Calculated properties

| Compound | Symmetry | Case | Method | Remark | Result |
|---|---|---|---|---|---|
| BaRh4Sn6 (001) | I-42m | 14.4 Å slab | HSE12s | - | electron work function 4.27 eV |
| Ta3Au (110) | P4/mmm | 9.5 Å slab | r2SCAN | doubtful | DOS within ~0.2 eV of EF 0.867 states/eV per atom |
| MnFePtNi | Imm2 | neutral Ni-on-Mn antisite (NiMn), 32-atom host supercell, chemical potentials taken from the elemental phases | OFR2 | doubtful: it includes the strain energy of another functional's geometry | E_form 0.30 eV |
| LaInZnTeSe2 | Pm | - | PBEsol | - | longitudinal sound velocity vl (polycrystalline) 2.854 km s⁻¹; transverse acoustic velocity vT in polycrystalline form 1.652 km s⁻¹; θD^el 175.2 K |
| CuZnOS (11-20) | P3m1 | 6.6 Å slab | vdW-DF2 | - | electron work function 6.02 eV |
| SrCuO2 | Cmcm | - | r2SCAN+D3(BJ) | - | DOS within ~0.4 eV of EF 0.174 states/eV per atom |
| La3RhAl3Ge2 | P31m | neutral Al-on-La antisite, 27-atom cell | r2SCAN | - | mean radial displacement of the defect's first coordination shell (positive outward) -0.082 angstrom; greatest distance moved by any host atom 0.197 angstrom |
| Co5B2Si | Fmmm | Co-site Pt (PtCo) (3-fold site), substituted fraction x = 1/20 | r2SCAN | - | substitution energy 0.41 eV |
| Sc3TaNb2C6 | C2/m | neutral Nb-on-Sc antisite (site 2 of 2), 36-atom cell | r2SCAN+SOC | - | DOS within ~0.4 eV of EF 0.172 states/eV per atom |
| Mg2AgO6I | R3 | neutral Ag-site vacancy (VAg), 40 atoms per supercell | r2SCAN | - | total spin moment ms of the cell 1 μB; largest on-site spin moment 0.164 μB |
| YScPd2 | P4/mmm | - | LDA | doubtful: it includes the strain energy of another functional's geometry | E_form -0.86 eV per atom |
| BeCu2SiS4 | I-42m | Cu-site Cd (CdCu), substituted fraction x = 1/10 | r2SCAN | - | theoretical largest energy gap near the Fermi level 1.660 eV; theoretical E_gap (HOMO-LUMO) 0.000 eV |